Simulation summary

formula, symmetry, case, method, magnetic moment of In [μB]
cobalt metal, Fm-3m, "foreign In atom on the (111) crystal face, surface: vicinal (332) (unreconstructed), step: B (close-packed, triangular microfacet), terrace width: 11.3 Å, line density: 1 In/7.3 Å of step, site: substitutional In_Co (top layer, step foot)", RPBE on rescaled PBEsol geometries, 0.1